compound  symmetry  case  method  remark  highest zone-center phonon [cm-1]
fluorite-type CoSi2  Fm-3m  biaxial ε∥ = -1.5%, (110) plane  GFN1-xTB (tight binding)  without LO-TO splitting  358
ordered Ga0.125Al0.875P  Pm  uniaxial strain ∥ [010]: +1%  DFT-PBEsol  without LO-TO splitting  431